| compound | system | theory | remark | initial-state chemical shift of the O 1s binding energy from its mean in the defect-free film [eV] | ΔEB(O 1s, initial state) with respect to the same site in the defect-free cell [eV] |
|---|---|---|---|---|---|
| a-InGaZnO4 cooled at a rate of 270 × 10¹² K/s | O atom (bonded to 3 In and 1 Zn; 3.80 Å from the defect) at an O vacancy (charge +2; the missing O was bonded to 3 In and 1 Zn; nearest metals In at 1.8 Å, Zn at 2.2 Å, In at 2.4 Å, In at 2.6 Å and Zn at 3.3 Å) | r2SCAN | not checked against measurements; a learned potential made the glass; includes a lasting rearrangement of the glass; without the cell's charged background, about 0.2 eV higher per unit of positive charge; with the core hole its sign may differ | 0.43 | 0.14 |
| amorphous In-Ga-Zn oxide (In:Ga:Zn = 10:1:1) | O atom (bonded to 3 In and 1 Zn; 3.58 Å from the defect) at interstitial H (charge +1; as a hydroxyl; nearest metals In at 2.5 Å, In at 2.6 Å, In at 2.7 Å, In at 2.9 Å and In at 3.1 Å) | r2SCAN | not checked against measurements; a learned potential made the glass; includes a lasting rearrangement of the glass; without the cell's charged background, about 0.2 eV higher per unit of positive charge; with the core hole its sign may differ | 0.32 | 0.34 |